Calculated properties

wurtzite AlN (P63mc), Ca on Al's site next to Y on Al's site, charge +1, spin 1, about Cs symmetry, nucleus: N with 4 Al at 1.86 to 1.90 Å, 2.79 Å from the atom with the most spin, mean of 2 alike by HSE06 -> isotropic ¹⁴N hyperfine coupling a 1.91 MHz, axial ¹⁴N hyperfine coupling b (A∥ = a + 2b) 1.66 MHz, net spin on the atom (in its Voronoi cell) 0.057 electrons, net s spin on the atom (in its PAW sphere) 0.002 electrons, net p spin on the atom (in its PAW sphere) 0.043 electrons
wurtzite GaN (P63mc), Pd on Ga's site, charge -1, spin 1, about Cs symmetry, nucleus: N with 3 Ga at 1.90 to 1.91 Å and 1 Pd at 2.14 Å, 2.14 Å from the atom with the most spin by HSE06 -> isotropic ¹⁴N hyperfine coupling a 16.8 MHz, axial ¹⁴N hyperfine coupling b (A∥ = a + 2b) 5.16 MHz, quadrupole coupling eQVzz/h of ¹⁴N 0.40 MHz, field-gradient asymmetry η 0.80, net spin on the atom (in its Voronoi cell) 0.219 electrons, net s spin on the atom (in its PAW sphere) 0.014 electrons